Simulation summary

## Y3ZrN4 (Cmmm), (201) surface
the study of adsorption in BEEF-vdW (on RPBE's structures) results
Bayesian error estimate σ for the adsorption energy of oxygen (BEEF-vdW): 0.52 eV

## Tb4GaS3 (Pm-3m)
r2SCAN results
atomic volume: 22.4 Å^3/atom

## Pd7Au intermetallic (Fm-3m)
r2SCAN results
atomic volume: 15.3 Å^3/atom

## La3Ni2Ga2 intermetallic (Pbcm), (111) slab, spin-unpolarized
r2SCAN results
E_surf: 1.00 J m⁻²

## Ti3Si2 (P4/mbm), face: (2 1 1)
r2SCAN results
E_surf of the energetically most favourable (211) termination: 2.02 J m⁻²
electron work function ϕ of the (211) facet in its energetically favoured termination: 4.43 eV

## Ni2Mn3O8 (P63mc)
r2SCAN+U, with faces that a learned potential relaxed and DFT didn't results
E_form of a 5 nm particle from MLFF-relaxed slabs not re-relaxed in DFT: -1.554 eV/atom

## ilmenite-type ZnTiO3
r2SCAN+rVV10 results
ρ: 5.24 g/cc
decomposition energy ΔEd (compound minus competing phases): -4 meV atom⁻¹
cohesion energy: 5.74 eV/atom
observed: density = 5.16 g/cm³

## La5Ge6 (lanthanum germanide) (Cmmm)
r2SCAN results
modulus of rigidity (G): 36 GPa
E-modulus: 93 GPa

## Sc3As2S (Immm)
PBEsol results
ρ: 4.64 g/cc
decomposition energy ΔEd (compound minus competing phases): -3 meV atom⁻¹
total DOS at the Fermi energy: 0.28 per eV per atom

## Sr2CuO2Cl (R-3m)
r2SCAN+rVV10 results
compression modulus: 58 GPa

## cubic BaCl2
r2SCAN+rVV10 results
magnetization M: 0.00 Bohr magnetons per atom

## K4Hf5O12 (potassium hafnium oxide) (P-3m1)
HSE06 results
computed direct band gap: 4.73 eV
computed Eg (with SOC): 4.73 eV